Simulation summary

| formula | symmetry | functional | bulk modulus [GPa] | observed |
|---|---|---|---|---|
| LaScZn10 | Pmmm | r2SCAN meta-GGA | 88 | - |
| monoclinic Cs2Mg3SnAs4 | Cm | r2SCAN+rVV10 | 34 | - |
| La2AuAl6Si4 | R-3m | r2SCAN meta-GGA | 85 | - |
| orthorhombic HgSnS | Cmcm | r2SCAN+rVV10 | 27 | - |
| hexagonal Pr5Sn3 | P6_3/mcm | r2SCAN meta-GGA | 53 | - |
| triclinic SrGa | P-1 | r2SCAN meta-GGA | 33 | - |
| bcc chromium | - | r2SCAN meta-GGA | 107 | bulk modulus = 160 GPa (298 K) |
| tetragonal Mg2Ga4Ge | I4/mmm | r2SCAN meta-GGA | 62 | - |